compound & case & method & remark & core-level C 1s binding-energy shift (relative to C bonded to H and 2 N in gaseous triazole, 1.32 and 1.36 Å from its heavy neighbours) [eV] & initial-state part of the C 1s shift (relative to C bonded to H and 2 N in gaseous triazole, 1.32 and 1.36 Å from its heavy neighbours) [eV] & final-state (screening) part of the C 1s shift (relative to C bonded to H and 2 N in gaseous triazole, 1.32 and 1.36 Å from its heavy neighbours) [eV] \\
\hline
hydroxylated α-cristobalite SiO$_2$(101) (single silanols, 4.9 OH/nm²) & C atom (in a molecule with no bond to the surface; bonded to H and 2 N; C-N 1.32 to 1.36 Å) of intact adsorbed 1,2,4-triazole, adsorbed at a surface density of 0.61 × 10¹⁴ per cm² & r2SCAN ΔSCF on r2SCAN+rVV10 geometries & not checked against measurements & 0.42 & 1.26 & -0.84 \\